Simulation summary

Crystal & Space group & Method & Remark & ΔE$_{f}$ [eV per atom] \\
\hline
Sr5BiPO2 & Cm & DFT (PBEsol) & doubtful: two programs disagree under PBEsol & -1.74 \\